## amorphous In2O3, In atom (bonded to 5 O; 3.13 Å from the defect) at interstitial H (charge -1; as H on metal; nearest metals In at 1.8 Å, In at 2.0 Å, In at 2.9 Å, In at 3.1 Å and In at 3.1 Å)
LAK on r²SCAN geometries results
remark: such values missed their lab check, which had only other elements; a learned potential made the glass; usually not the lowest form at this charge; includes a lasting rearrangement of the glass
quadrupole coupling C_Q of ¹¹⁵In: 192 MHz